Calculated properties

Within DFT-r2SCAN, RhPdSe₃ (R3̄, rhombohedral) is found to have a density of states within about 0.4 eV of the Fermi level of 0.522 states/eV per atom.
Vanadium-site molybdenum (Mo_V) (8-fold site) in W₄V₅ (I4/mmm, tetragonal) (substituted fraction x = 1/15) was studied in MVS, where its density of states within about 0.4 eV of the Fermi level equals 0.927 states/eV per atom.